When Cs4Au2O [I-42m] is calculated with DD-RSH-CAM with spin-orbit coupling, the offset of the lowest direct gap above the band gap calculated with DD-RSH-CAM is 0.00 eV.

We ran DD-RSH-CAM with spin-orbit coupling on InTlCl2 [Pnma] and found that its offset of the lowest direct gap above the band gap calculated with DD-RSH-CAM is 0.10 eV.

When AlMgKP2 [I-4m2] is calculated with DD-RSH-CAM, the offset of the lowest direct gap above the band gap calculated with DD-RSH-CAM is 0.28 eV.

When HgNa4Sb2 [R-3m] is calculated with DD-RSH-CAM with spin-orbit coupling, the offset of the lowest direct gap above the band gap calculated with DD-RSH-CAM is 0.26 eV.

When defect chalcopyrite Al2CdS4 is calculated with DD-RSH-CAM with spin-orbit coupling, the offset of the lowest direct gap above the band gap calculated with DD-RSH-CAM is 0.04 eV.

When Cs2SbBrCl4 [Cm] is calculated with DD-RSH-CAM with spin-orbit coupling, the offset of the lowest direct gap above the band gap calculated with DD-RSH-CAM is 0.33 eV.

When Sn2BiSe2I3 [Cmc2_1] is calculated with DD-RSH-CAM with spin-orbit coupling, the offset of the lowest direct gap above the band gap calculated with DD-RSH-CAM is 0.07 eV.

We ran DD-RSH-CAM on Na2LiAlH6 [Fm-3m] and found that its offset of the lowest direct gap above the band gap calculated with DD-RSH-CAM is 0.08 eV.

We ran DD-RSH-CAM with spin-orbit coupling on rhombohedral CsGeBr3 and found that its offset of the lowest direct gap above the band gap calculated with DD-RSH-CAM is 0.00 eV.

We ran DD-RSH-CAM with spin-orbit coupling on Na2GeP2Se6 [C2/m] and found that its offset of the lowest direct gap above the band gap calculated with DD-RSH-CAM is 0.25 eV.

We ran DD-RSH-CAM with spin-orbit coupling on GaCsS2-mC16 [C2/c] and found that its offset of the lowest direct gap above the band gap calculated with DD-RSH-CAM is 0.02 eV.

We ran DD-RSH-CAM with spin-orbit coupling on Cd5S4Cl2 [Cm] and found that its offset of the lowest direct gap above the band gap calculated with DD-RSH-CAM is 0.00 eV.